With GGA-PBEsol, we obtain for a (0001)-cut slab of AgMg₃ (about 12 Å thick, with Cd for the outermost Ag) (remark: doubtful) a density of states within about 0.2 eV of the Fermi energy of 0.371 states/eV per atom.
With r2SCAN meta-GGA, we obtain for the (001) surface of Cu [Fm-3m] (3.6 Å film) a density of states within about 0.2 eV of the Fermi energy of 0.326 states/eV per atom.
Calculations on V₂WC₃(101̄0) [P6̄2c] (8.5 Å film) with r2SCAN meta-GGA yield a density of states within about 0.2 eV of the Fermi energy of 0.456 states/eV per atom.
With GGA-PBE, we obtain for PdIr(101̄1) [R3̄m] (7.1 Å film) a density of states within about 0.2 eV of the Fermi energy of 1.341 states/eV per atom.
Calculations on Fe₅PtNi₄(110) [Pmmm] (4.2 Å film) with r2SCAN meta-GGA yield a density of states within about 0.2 eV of the Fermi energy of 0.920 states/eV per atom, a spin polarization near EF of -68.08 % and a largest local magnetic moment (spin contribution) of 3.148 μ_B.
With DFT-LDA, we obtain for B2 AlNi(110) (10.2 Å film) a density of states within about 0.2 eV of the Fermi energy of 0.482 states/eV per atom.
Calculations on the (11-20) surface of BaHfCCl [R3m] (3.6 Å film) with GGA-PBE yield a density of states within about 0.2 eV of the Fermi energy of 0.512 states/eV per atom.
Calculations on CrMo3C2N2 [P-6m2] with GGA-PBEsol yield a density of states within about 0.2 eV of the Fermi energy of 0.355 states/eV per atom, a polycrystalline shear modulus in the Voigt-Reuss-Hill approximation of 251.5 GPa, a Hill-averaged Young's modulus of 615.6 GPa, an elastic constant C11 of 653.2 GPa, an elastic constant C12 of 194.8 GPa and an elastic constant C13 of 202.7 GPa.
Calculations on RuNiGe₄(112̄0) [R3̄m] (4.1 Å film) with GGA-PBE yield a density of states within about 0.2 eV of the Fermi energy of 0.461 states/eV per atom.
Calculations on beta-ZrSi with DFT-LDA yield a density of states within about 0.2 eV of the Fermi energy of 0.275 states/eV per atom.
Calculations on SrAu₂(112̄0) [P6/mmm] (12.0 Å film) with r2SCAN+rVV10 yield a density of states within about 0.2 eV of the Fermi energy of 0.268 states/eV per atom.
With GGA-PBE, we obtain for Fe₂CoPd [P4/mmm] a density of states within about 0.2 eV of the Fermi energy of 0.724 states/eV per atom, a ⟨vF⟩ of 3.234 10⁵ m/s, a spin polarization near EF of -58.70 %, a polycrystalline shear modulus in the Voigt-Reuss-Hill approximation of 72.63 GPa, a Hill-averaged Young's modulus of 191.3 GPa and an elastic constant C11 of 275.0 GPa.
With GGA-PBEsol, we obtain for MnP-type NiSi(110) [Pnma] (4.2 Å film) (remark: doubtful) a density of states within about 0.2 eV of the Fermi energy of 0.441 states/eV per atom.
With DFT-LDA, we obtain for a (100)-cut slab of TiNiSi₂ (about 8 Å thick (on the ordered crystal's own axes), with Hf for the outermost Ti) a density of states within about 0.2 eV of the Fermi energy of 0.380 states/eV per atom.
Calculations on AuGa [Pnma] with rVV10 yield a density of states within about 0.2 eV of the Fermi energy of 0.240 states/eV per atom.
Calculations on Hf₂ZrMoC₄(010) [C2/m] (8.1 Å film) with GGA-PBEsol yield a density of states within about 0.2 eV of the Fermi energy of 0.340 states/eV per atom.
Calculations on a (010)-cut slab of CoFe (about 10 Å thick ({110} on the underlying cubic axes), with Ru for the outermost Fe) with GGA-PBEsol yield a density of states within about 0.2 eV of the Fermi energy of 1.245 states/eV per atom, a spin polarization near EF of -36.25 % and a largest local magnetic moment (spin contribution) of 2.566 μ_B.
Calculations on BaNiS₂(001) [P4/nmm] (8.8 Å film) with GGA-PBEsol yield a density of states within about 0.2 eV of the Fermi energy of 0.463 states/eV per atom.
With GGA-PBEsol, we obtain for a (010)-cut slab of Th₂SiGe (about 12 Å thick (on the ordered crystal's own axes), with Sc for the outermost Th) a density of states within about 0.2 eV of the Fermi energy of 0.934 states/eV per atom.
With r2SCAN meta-GGA, we obtain for the (11-20) surface of Si3C [P3m1] (5.1 Å film) a density of states within about 0.2 eV of the Fermi energy of 0.448 states/eV per atom.
With GGA-PBE, we obtain for the (110) surface of IrCu [P4/mmm] (11.3 Å film) a density of states within about 0.2 eV of the Fermi energy of 1.696 states/eV per atom.
With vdW-DF-C09, we obtain for ZrGa₂(010) [Cmmm] (6.5 Å film) a density of states within about 0.2 eV of the Fermi energy of 0.382 states/eV per atom.
Calculations on the (001) surface of alpha-MoSi2 [I4/mmm] (3.9 Å film) with WC yield a density of states within about 0.2 eV of the Fermi energy of 1.145 states/eV per atom.
With GGA-PBEsol, we obtain for the (11-20) surface of Ni2SbAs [P-6m2] (5.6 Å film) (remark: doubtful) a density of states within about 0.2 eV of the Fermi energy of 0.720 states/eV per atom.
Calculations on Hf₂Si [I4/mcm] with GGA-PBE yield a density of states within about 0.2 eV of the Fermi energy of 0.402 states/eV per atom.
Calculations on TaWN₂(100) [Imm2] (7.3 Å film) with GGA-PBE yield a density of states within about 0.2 eV of the Fermi energy of 0.490 states/eV per atom.
Calculations on a (112̄0)-cut slab of CaSi₂ (about 10 Å thick, with Ba for the outermost Ca) with GGA-PBEsol yield a density of states within about 0.2 eV of the Fermi energy of 0.243 states/eV per atom.
With GGA-PBE, we obtain for TiTaAl₆ [C2/m] a density of states within about 0.2 eV of the Fermi energy of 0.312 states/eV per atom.
With vdW-DF-cx, we obtain for C40 TaSi₂(0001) (13.1 Å film) a density of states within about 0.2 eV of the Fermi energy of 0.640 states/eV per atom.
Calculations on Fe₃Si(110) [Fm3̄m] (5.9 Å film) with GGA-PBEsol yield a density of states within about 0.2 eV of the Fermi energy of 0.914 states/eV per atom, a spin polarization near EF of -36.15 % and a largest local magnetic moment (spin contribution) of 2.545 μ_B.
With GGA-PBE, we obtain for TaNbN₂(100) [Imm2] (5.9 Å film) a density of states within about 0.2 eV of the Fermi energy of 0.636 states/eV per atom.
Calculations on LuNi₂B₂C [I4/mmm] with MS2 yield a density of states within about 0.2 eV of the Fermi energy of 0.480 states/eV per atom.